Simulation summary

r2SCAN+rVV10 predicts that Bi₂Ga₄S₉ (100) (#11) has a γ_surf of 0.48 J m⁻².

r2SCAN+rVV10 gives Li₃GdBr₆ (001) (#5) a γ_surf of 0.20 J m⁻².

r2SCAN+rVV10 gives Ba₂CuO₃ (110) (#71) a γ_surf of 0.73 J m⁻².

r²SCAN predicts that Rh₂TaGa (112) (#139) has a γ_surf of 1.95 J m⁻².